Calculated properties

* BaAlSiN3 in P21: HSEsol calculated band gap E_g 4.03 eV
* Mg₂Zn₂TeS₃ in Cm, No. 8: r2SCAN calculated band gap E_g 1.74 eV